Calculated properties

* cesium chromium selenide Cs<sub>2</sub>Cr<sub>3</sub>Se<sub>4</sub> (Cm): DFT-r2SCAN (remark: the magnetic order is undecided) total magnetic moment per atom 0.0 μB per atom